According to HSE06-D3//r²SCAN+rVV10, EtSH adsorbed on zinc-blende ZnS(110), with one H2S for each top Zn, a third of them split into SH and H (coverage 0.82 per nm², reacted: its S on 1 Zn, H2S came loose from the slab, and in the surface 1 S-Zn bond opened) (remark: not checked against measurements; other products may be lower) has a reactive adsorption energy from the gas (negative if exothermic) of -0.58 eV.

According to rev-vdW-DF2, ethanethiol adsorbed on clean TiC(100) (coverage 0.82 per nm², reacted: split into C2H5S (on C and Ti) and H (on C), 1 S-H bond opened) (remark: the same calculation in r2SCAN+rVV10 missed its lab check; other products may be lower) has a reactive adsorption energy from the gas (negative if exothermic) of -1.46 eV.

At the vdW-DF2 level, SiH2(NHtBu)2 adsorbed on bare Ta(110) (coverage 0.81 per nm², reacted: split into SiC8H21N2 (on Ta) and H (on Ta), 1 Si-H bond opened) (remark: the same calculation in r2SCAN+rVV10 missed its lab check; other products may be lower) shows a reactive adsorption energy from the gas (negative if exothermic) of -2.26 eV.

At the rev-vdW-DF2//r²SCAN+rVV10 level, AlMe2(OiPr) adsorbed on GaN(0001), with OH on three in four of the top Ga atoms and H2O on the rest (coverage 0.95 per nm², reacted: AlC5H14O (with H from the surface, on O)) (remark: not checked against measurements; the slab has an unscreened polarization field; counts from the monomer, though the vapour can be largely dimers; the surface is metastable, as it has a lower form; other products may be lower) shows a reactive adsorption energy from the gas (negative if exothermic) of -1.93 eV.

At the RPBE-D3//r²SCAN+rVV10 level, HBr adsorbed on hydroxylated MgO(111), with 13.1 bridging OH per nm² (coverage 1.09 per nm², reacted: split into Br (unbound) and H (on O), 1 Br-H bond opened) (remark: not checked against measurements; other products may be lower) shows a reactive adsorption energy from the gas (negative if exothermic) of -1.34 eV.

According to r²SCAN+rVV10, AsH3 adsorbed on bare β-Si3N4(0001) (coverage 0.67 per nm², reacted: split into AsH (on N and Si), H (on Si) and H (on N), 2 As-H bonds opened) (remark: not checked against measurements; the surface is metastable, as it has a lower form; other products may be lower) has a reactive adsorption energy from the gas (negative if exothermic) of -3.67 eV.

According to rev-vdW-DF2//r²SCAN+rVV10, O$_2$ on GaAs(100)-(2×2) whose outermost layer consists of As-S pairs (coverage 0.78 per nm², reacted: split into 2 × O (on As and Ga), 1 O-O bond opened) (remark: not checked against measurements; other products may be lower) has a reactive adsorption energy from the gas (negative if exothermic) of -3.57 eV.

At the HSE06-D3//r²SCAN+rVV10 level, acetylacetone (enol) adsorbed on bare 4H-SiC(11-20) (coverage 0.93 per nm², reacted: split into C5H7O2 (on C and Si) and H (on C), 1 O-H bond opened and 1 C-C bond formed) (remark: the same calculation in r2SCAN+rVV10 missed its lab check; other products may be lower) shows a reactive adsorption energy from the gas (negative if exothermic) of -5.47 eV.